Within PET-OMAD-S+D3(BJ) (machine-learned potential), monoclinic W2Mo2TeS3Se4 (Pm) is found to have an arithmetic mean of the Voigt and Reuss shear moduli of 41.20 GPa, an aggregate Young's modulus Y (VRH) of 103.2 GPa, a largest normal-mode wavenumber at the simulation cell's Brillouin-zone center of 422.4 cm^-1, an energy of mixing ΔE_mix (reference states: WMoS2Se2 and WMoTe2Se2, both in space group Pm) of 4.900 meV per atom and a Poisson's ratio (Hill) of 0.252.
orthorhombic TaNb3AsP3 (Pmm2) was studied in PET-MAD-S 1.6 (machine-learned potential), where its arithmetic mean of the Voigt and Reuss shear moduli equals 96.68 GPa, its aggregate Young's modulus Y (VRH) equals 243.3 GPa and its Poisson's ratio (Hill) equals 0.258.
hexagonal NbSiC2 (P63mc) was studied in SevenNet-0 (machine-learned potential) (remark: doubtful: it relaxed to a cell whose proportions differ from the given one's by over 8%), where its arithmetic mean of the Voigt and Reuss shear moduli equals 58.61 GPa, its aggregate Young's modulus Y (VRH) equals 159.1 GPa, its elastic constant C11 equals 288.0 GPa, its elastic constant C12 equals 142.8 GPa, its elastic constant C13 equals 159.0 GPa and its elastic constant C33 equals 200.6 GPa.
cubic In4Sb3As (P-43m) was studied in GGA-PBE (remark: doubtful), where its arithmetic mean of the Voigt and Reuss shear moduli equals 13.50 GPa, its aggregate Young's modulus Y (VRH) equals 36.31 GPa, its elastic constant C11 equals 52.65 GPa, its elastic constant C12 equals 31.97 GPa, its elastic constant C44 equals 16.15 GPa and its Poisson's ratio (Hill) equals 0.344.